Crystal, Case, Theory, Remark, Isotropic hyperfine constant a_iso of vanadium-51 [MHz], Dipolar ⁵¹V hyperfine coupling T (A∥ = a_iso + 2T) [MHz]
4H-silicon carbide, "Si-site vacancy next to Si-site vanadium, 4H polytype, charge -1, spin 1, on the hexagonal site of Si and the quasi-cubic site of Si, about Cs symmetry, nucleus: V with 4 C at 1.77 to 2.01 Å, part of the defect, 3.1 Å from the atom with the most spin", r2SCAN on HSE06 geometries, "transition-metal guests' couplings missed their lab check; the orbital term is left out, and may be large", -1.79, 2.09